{"compound": "rutile HfO2(001) slab", "system": "thickness t = 19.4 Å", "observed": "HfO2 (phase not stated): electron affinity 2.5 eV", "method": "HSE06@PBE", "electron affinity [eV]": 1.66}
{"compound": "ordered Cd0.5Zn0.5S(11-20) slab", "space_group": "R3m, no. 160", "system": "thickness t = 3.9 Å", "method": "LDA", "electron affinity [eV]": 3.83}
{"compound": "Sb2Ge3O9", "space_group": "P6_3/m, no. 176", "system": "atomically thin sheet, 1 layer thick", "method": "rev-vdW-DF2", "electron affinity [eV]": 2.54}
{"compound": "AlGa2In2P5(010) slab", "space_group": "Cm, no. 8", "system": "thickness t = 7.9 Å", "method": "HSE06@PBE", "electron affinity [eV]": 3.80}
{"compound": "chalcopyrite Ga0.5Al0.5P(110) slab", "system": "thickness t = 3.9 Å", "method": "HSE06@PBE", "electron affinity [eV]": 3.47}
{"compound": "Sn3S2Se4", "space_group": "Cm, no. 8", "system": "atomically thin sheet, 1 layer thick", "method": "HSE06@PBE", "remark": "doubtful", "electron affinity [eV]": 4.94}
{"compound": "portlandite CaH2O2", "system": "atomically thin sheet, layer count 3", "method": "r²SCAN+D3(BJ)", "electron affinity [eV]": 0.62}
{"compound": "ordered Sn0.25Si0.75(10-10) slab", "space_group": "P-3m1, no. 164", "system": "hydrogen-terminated film, 14.0 Å thick", "method": "LDA", "electron affinity [eV]": 4.12}
{"compound": "LiCsS(11-20) slab", "space_group": "P6_3/mmc, no. 194", "system": "thickness t = 8.5 Å", "method": "HSE06@PBE", "electron affinity [eV]": 1.33}
{"compound": "NaO3Cl(001) slab", "space_group": "P2_1/m, no. 11", "system": "thickness t = 12.4 Å", "method": "PBEsol", "electron affinity [eV]": 1.74}
{"compound": "ordered Hf0.4Zr0.6S2", "system": "atomically thin sheet", "method": "r2SCAN", "electron affinity [eV]": 5.20}
{"compound": "r-BN", "system": "atomically thin sheet, layer count 2", "observed": "BN (cubic, F-43m): electron affinity -0.3 eV", "method": "r²SCAN+rVV10", "remark": "doubtful", "electron affinity [eV]": 0.90}